{"compound": "CuGaO₆Si₂", "space_group": "R3, rhombohedral", "method": "LAK", "remark": "doubtful", "harmonic mean of the directional hole effective masses [mₑ]": 4.780}
{"compound": "BaO₂Pb", "space_group": "Pmc2₁, orthorhombic", "method": "rSCAN", "remark": "doubtful", "harmonic mean of the directional hole effective masses [mₑ]": 0.522}
{"compound": "zinc indium selenide", "space_group": "P4̄2m, tetragonal", "method": "r²SCAN", "harmonic mean of the directional hole effective masses [mₑ]": 0.339, "G_VRH [GPa]": 21.51, "Hill-averaged Young's modulus [GPa]": 54.83, "stiffness matrix element C11 [GPa]": 57.95, "stiffness matrix element C12 [GPa]": 32.28, "stiffness matrix element C13 [GPa]": 32.04}
{"compound": "half-Heusler CoSnTa", "space_group": "F4̄3m, cubic", "method": "GGA-PBEsol", "harmonic mean of the directional hole effective masses [mₑ]": 1.218, "G_VRH [GPa]": 92.79, "Hill-averaged Young's modulus [GPa]": 237.9, "stiffness matrix element C11 [GPa]": 333.0, "stiffness matrix element C12 [GPa]": 106.6}
{"compound": "BiCsKLaSe₄", "space_group": "P2/m, monoclinic", "method": "r²SCAN", "remark": "doubtful", "harmonic mean of the directional hole effective masses [mₑ]": 0.790}
{"compound": "AsCaO₈PSr₂", "space_group": "R3m, rhombohedral", "method": "GGA-PBEsol", "harmonic mean of the directional hole effective masses [mₑ]": 2.509, "ω_max(Γ) of the simulation cell [cm⁻¹]": 1039}
{"compound": "Ba2YO3F", "space_group": "P4/nmm", "method": "LDA", "harmonic mean of the directional hole effective masses [mₑ]": 1.154}
{"compound": "phosphonium bromide", "space_group": "P4/nmm, tetragonal", "method": "r2SCAN+D3(BJ)", "harmonic mean of the directional hole effective masses [mₑ]": 2.388}
{"compound": "IrPTe", "space_group": "P2₁/c, monoclinic", "method": "optPBE-vdW", "harmonic mean of the directional hole effective masses [mₑ]": 0.378, "G_VRH [GPa]": 83.02, "Hill-averaged Young's modulus [GPa]": 206.5, "VRH Poisson's ratio": 0.244, "polycrystalline longitudinal sound velocity [km/s]": 5.024}
{"compound": "AgSScSe₂Sr", "space_group": "Cmcm, orthorhombic", "method": "MS1", "harmonic mean of the directional hole effective masses [mₑ]": 0.476}
{"compound": "Ca₂InLaS₂Se₂", "space_group": "P2/m, monoclinic", "method": "HSE", "harmonic mean of the directional hole effective masses [mₑ]": 0.451, "ΔE_mix vs. P2/m Ca₂LaInSe₄ and P2/m Ca₂LaInS₄ [meV atom⁻¹]": 7.834}
{"compound": "AsBaCu", "space_group": "I4₁md, tetragonal", "method": "r2SCAN+D3(BJ)+SOC", "remark": "doubtful: the gap is so narrow that the bands may be inverted", "harmonic mean of the directional hole effective masses [mₑ]": 0.367}
{"compound": "Cl₅NiRb₂", "space_group": "I4mm, tetragonal", "method": "r2SCAN+rVV10", "harmonic mean of the directional hole effective masses [mₑ]": 1.662, "largest atomic spin magnetic moment [Bohr magnetons]": 0.852}
{"compound": "GaAlSSe2", "space_group": "Cc", "method": "GGA-PBEsol", "harmonic mean of the directional hole effective masses [mₑ]": 0.487, "G_VRH [GPa]": 21.71, "Hill-averaged Young's modulus [GPa]": 53.22, "VRH Poisson's ratio": 0.226, "polycrystalline longitudinal sound velocity [km/s]": 3.890}
{"compound": "BGa₃P₄", "space_group": "Pmm2, orthorhombic", "method": "MVS", "harmonic mean of the directional hole effective masses [mₑ]": 0.262}
{"compound": "Pb4SnS3Se2", "space_group": "Cm", "method": "BEEF-vdW", "remark": "doubtful", "harmonic mean of the directional hole effective masses [mₑ]": 0.199}